Simulation summary

formula	system	theory	remark	result
dried a-SiO$_2$ slab with a free OH coverage of 1.4 nm⁻² and strained Si exposed at the surface	C atom (in C3H5O2; bonded to 2 O and C) of reacted EtCOOH (split into C3H5O2 (on Si) and H (on O)), coverage 0.69 per nm²	r2SCAN ΔSCF on r2SCAN+rVV10 geometries	its lab check passed, but had no case like this; one small patch, and a learned potential made the glass; the surface is metastable, as it has a lower form; other products may be lower; less sure, as electrons probably drifted into a level that the hole pulls down	binding energy E$_b$ of the carbon 1s level with respect to the vacuum level of the surface without adsorbates (calibrated to one measured line) 294.96 eV
rutile O$_2$Sn	Y substitutional on Sn, in its lowest form at each charge	hybrid DFT (HSE06)	the supercell may bias an open shell's anisotropy; not checked against measurements	formation energy change ΔE$_{form}$ at the VBM for defect charge +1 and a -1.5% hydrostatic change in cell volume 216 meV; formation energy change ΔE$_{form}$ at the VBM for defect charge +1 and a +1.5% hydrostatic change in cell volume -216 meV; strain-induced shift in formation energy under -2% in-plane biaxial strain on (001), q = +1, E$_F$ = E$_{VBM}$ 284 meV; strain-induced shift in formation energy under +2% in-plane biaxial strain on (001), q = +1, E$_F$ = E$_{VBM}$ -291 meV; change in defect formation energy at -1% strain under uniaxial stress along [100], charge state +1, Fermi level at the VBM 24 meV; change in defect formation energy at +1% strain under uniaxial stress along [100], charge state +1, Fermi level at the VBM -35 meV
P42/nmc tetragonal HfO$_2$ containing 3.12% lanthanum and 3.12% niobium on the metal sites	stress-free, one quasi-random Hf30LaNbO64 cell	DFT-PBEsol	not checked against measurements; the tetragonal cell is distorted, and is tetragonal only on average	computed bandgap energy (counting any defect levels) 3.14 eV
reaction SiHCl2* → SiCl2* + H* on Si-terminated ZrSi2(021) (axes c < a < b)	-	harmonic transition-state theory on rev-vdW-DF2	this method missed its lab check on barriers; the barrier may be too low, as DFT didn't follow the whole path	log10 of the forward rate constant in s⁻¹ at 200 °C 9.0; log10 of the forward rate constant in s⁻¹ at 300 °C 9.7; log10 of the forward rate constant in s⁻¹ at 400 °C 10.1; log10 of the reverse rate constant in s⁻¹ at 300 °C, per site at unit coverages 6.1
solid Cr(hfac)3	molecular crystal, space group P21/c, 4 formula units per primitive cell	rev-vdW-DF2	this method missed its lab check on differences between like compounds; this functional's sublimation energies depend on the pseudopotentials	E$_{sub}$ (no ZPE or thermal corrections) 121.6 kJ mol⁻¹; heat of sublimation at 298 K (approximated as static energy − 2RT) 116.6 kJ mol⁻¹; energy required to separate the crystal into isolated molecules frozen at their crystal geometry 128.1 kJ mol⁻¹; single-molecule energy change on optimisation in vacuo from the solid-state geometry -6.5 kJ mol⁻¹
AlH$_2$(N(CH$_3$)$_3$) adsorbed on Al-terminated Al$_3$Ta(110)	-	r2SCAN+rVV10//rev-vdW-DF2	the same calculation in rev-vdW-DF2 missed its lab check	formation energy referenced to solid Al and gas-phase CH$_4$, NH$_3$ and H$_2$ 1.40 eV
amorphous In-Ga-Zn oxide (In:Ga:Zn = 3:1:2)	O atom (bonded to 1 In and 2 Zn; 3.61 Å from the defect) at interstitial H (charge -1; as a hydroxyl; nearest metals Zn at 2.4 Å, Zn at 2.4 Å, Zn at 2.5 Å, In at 2.8 Å and In at 2.9 Å)	DFT (r2SCAN)	not checked against measurements; a learned potential made the glass; metals trap two of the electrons, and in HSE06 such forms are almost never as stable as charge +1; without the cell's charged background, about 0.2 eV higher per unit of positive charge; with the core hole its sign may differ	initial-state O 1s core-level shift (CLS) from the mean O binding energy in the defect-free film -0.73 eV; O 1s BE shift (initial state only, same atom, defective minus pristine) -0.04 eV
gas-phase reaction Al(N(CH3)2)2(dmap) → Al(CH3N(CH2)CH2CH(CH3)O)(N(CH3)2) + HN(CH3)2	dmap: 1-dimethylamino-2-propoxide	ωB97M(2)//PBE0-D3(BJ)	the same calculation in ωB97M-V missed its lab check on main-group barriers; the saddle lies below the separated products	enthalpy of activation at 298 K for a single step 168.2 kJ mol⁻¹
bare Ru(0001) surface	reaction [C6H15O3Si]* + RuCp2 → C5H5* + [C6H15O3Si]Ru(C5H5)* (RuCp2 = bis(cyclopentadienyl)ruthenium) at a full inhibitor layer of trimethoxy(propyl)silane (bound by Si(nPr)(OMe)3 → SiC6H15O3* + ½ H2; 1.9 per nm²), 1.57 nm² cell, gas at 10 Pa	transition-state theory on optB88-vdW//r2SCAN+rVV10	not checked against measurements; a structure isn't fully relaxed; from a constrained structure, not a true saddle; with estimated vibrations	log k (base 10, k in s⁻¹) for the surface reaction from the adsorbed state at 250 °C -30.3
4H-CSi	vanadium substitutional on Si, on the quasi-cubic site of Si, net spin 1 μB at charge 0 and 2 μB at charge -1	HISS	such values missed their lab check	vertical transition energy for radiative electron capture, initial charge state 0 1.27 eV; vertical optical transition energy for electron ionization at q = -1 2.13 eV; vertical transition energy for radiative hole capture, initial charge state -1 1.55 eV; vertical optical ionization energy, hole to the valence band, initial charge state 0 2.42 eV
gas-phase dissociation Ir(thd)(CO) → Ir(CO) + thd	thd: 2,2,6,6-tetramethyl-3,5-heptanedionato	B2GP-PLYP-D3(BJ)//ωB97X-D3(BJ)	not checked against measurements	bond dissociation energy at 0 K 3.85 eV
gas-phase reaction Ga(NMe2)(OH)2 → Ga(NMe2)(OH) + OH	-	a collision-limit estimate on CCSD(T)//PBE0-D3(BJ)	not checked against measurements	log10 of an upper bound on the high-pressure rate constant in s⁻¹ at 200 °C -29.9; log10 of an upper bound on the high-pressure rate constant in s⁻¹ at 300 °C -21.5; log10 of an upper bound on the high-pressure rate constant in s⁻¹ at 400 °C -15.7
reaction Ir(MeCp)* + O* → Ir(cyclo[C(CH2)CHCHCHCH])* + OH* on Ir(211)	-	rev-vdW-DF2	this method missed its lab check	transition-state energy relative to the separately adsorbed reactants 1.15 eV
oxygen vacancy in amorphous In–Zn–O (In:Zn = 1:1)	162-atom sample no. 2	r2SCAN + transition-state theory	a learned potential made the glass; not checked against measurements	E$_a$ of defect diffusion in charge state +2, 100–400 °C 1.31 eV; log10 of the diffusion pre-exponential factor D$_0$ in cm²/s, charge state +2, 100 to 400 °C -2.6
orthorhombic-phase Hf$_{0.5}$Zr$_{0.5}$O$_2$ with TiN(111) top and bottom electrodes	O atom (bonded to 2 Ti at 2.12 to 2.32 Å and 2 Zr at 2.13 to 2.17 Å; 2.9 Å from the defect's centre; 1.6 Å into the orthorhombic Hf0.5Zr0.5O2 from the electrode's outer plane that the polarization points towards) at Al on Ti's site (in the electrode's outer plane that the polarization points towards) in a stack	r2SCAN ΔSCF	atoms' shifts narrowly missed their lab check; one small model of the interface; includes a wider rearrangement of the stack; atoms move off their sites; the stack's own moments are left out; the shift's zero is unsure by a few tenths of an eV	core-level O 1s binding-energy shift (relative to the mean line 3 to 5.5 Å from the metal in the orthorhombic Hf0.5Zr0.5O2 without the defect) -0.60 eV
CHCCHCHC* → CHCCH* + CHC* on Cu(111)	-	harmonic transition-state theory on r2SCAN+rVV10//rev-vdW-DF2	the same calculation in rev-vdW-DF2 missed its lab check on barriers	log10 of the forward rate constant in s⁻¹ at 200 °C -2.7; log10 of the forward rate constant in s⁻¹ at 300 °C 0.3; log10 of the forward rate constant in s⁻¹ at 400 °C 2.4; log10 of the reverse rate constant in s⁻¹ at 300 °C, per site at unit coverages 5.8